Compound, System, Theory, Remark, Result
amorphous SiO2 with 4.1 OH per nm², "reaction [C4H10O3P]* + Mo(CO)6 → [C4H10O3P]Mo(CO)5* + CO at a full inhibitor layer of butylphosphonic acid (bound by BuPO3H2 + OH* → PC4H10O3* + H2O; 3.4 per nm²), less one molecule per cell,, 1.45 nm² cell", rev-vdW-DF2//r²SCAN+rVV10, not checked against measurements; an unconfirmed saddle; one patch of a glass that a learned potential made; the slab has a lower form, ETS − E(separated reactants) 0.53 eV; activation barrier from the adsorbed state 1.30 eV
"p(2×1)-O/Mo(110) (0.5 ML, threefold hollow)", "surface Mo atom (bonded to O and 10 Mo, and to S of the adsorbate; 1.1 Å below the adsorbate-free surface's top heavy atom) beside reacted H2S (split into SH (on Mo) and H (on Mo)), coverage 0.89 × 10¹⁴ cm⁻²", PBEsol ΔSCF on r²SCAN+rVV10 geometries, other products may be lower, "EB(Mo 3d5/2) (EF = 0, calibrated to one experimental line) 228.08 eV; molybdenum 3d5/2 core-electron binding energy shift (ΔCEBE) from the same level in the substrate 0.18 eV"